Q: What does r2SCAN give for Mo3Zn3B [Fd-3m]?
A: The enthalpy of formation is -0.09 eV per atom.

Q: What does r2SCAN give for Mg<sub>3</sub>SbN [Pm-3m]?
A: The enthalpy of formation is -0.76 eV per atom.

Q: What does r2SCAN+rVV10 give for CuGa<sub>3</sub>(NO<sub>2</sub>)<sub>4</sub>(NO<sub>3</sub>)<sub>16</sub> [C2]?
A: The enthalpy of formation is -0.42 eV per atom.

Task: estimate the r2SCAN+rVV10 result for Cd<sub>3</sub>BeTe<sub>4</sub> (cadmium beryllium telluride) [P-43m].
Answer: enthalpy of formation -0.47 eV per atom

Task: estimate the r2SCAN+rVV10 result for Eu<sub>7</sub>Er<sub>8</sub>TaTe<sub>16</sub> (europium erbium tantalum telluride) [R-3m].
Answer: enthalpy of formation -1.55 eV per atom

Q: What does HSE06 give for Ba<sub>3</sub>Ta<sub>6</sub>Si<sub>4</sub>O<sub>26</sub> [P-62m]?
A: The enthalpy of formation is -3.09 eV per atom.

Task: estimate the r2SCAN result for Cd4TeS3 [R3m].
Answer: enthalpy of formation -0.71 eV per atom

Task: estimate the r2SCAN result for YZnGe (yttrium zinc germanide) [P6<sub>3</sub>/mmc].
Answer: enthalpy of formation -0.78 eV per atom

Task: estimate the r2SCAN+rVV10 result for Cd<sub>4</sub>MnTe<sub>5</sub> (cadmium manganese telluride) [I-4].
Answer: enthalpy of formation -0.52 eV per atom

Q: What does r2SCAN give for diniobium carbide [P-3m1]?
A: The enthalpy of formation is -0.58 eV per atom.
In the lab, Nb2C (phase not stated) shows a formation enthalpy of -194.97 kJ/mol (298 K).

Q: What does r2SCAN give for KIn(CN)4 [I41/a]?
A: The enthalpy of formation is 0.15 eV per atom.

Task: estimate the r2SCAN result for Pt3Cd [Pm-3m].
Answer: enthalpy of formation -0.24 eV per atom